Calculated properties

At the r2SCAN level, an O atom (bonded to 2 In and 1 Ga; 3.15 Å from the defect) at an O vacancy holding two H (charge 0; as two H on metals; the missing O was bonded to 2 In and 1 Ga; nearest metals Ga at 1.9 Å, In at 2.1 Å, In at 2.2 Å, Ga at 3.6 Å and In at 3.7 Å) in amorphous In-Ga oxide (In:Ga = 1:1) (remark: not checked against measurements; a learned potential made the glass; with the core hole its sign may differ) shows an initial-state O 1s binding-energy shift (relative to its element's mean in the defect-free film) of 0.28 eV and an initial-state O 1s binding-energy shift (relative to the same atom without the defect) of -0.10 eV.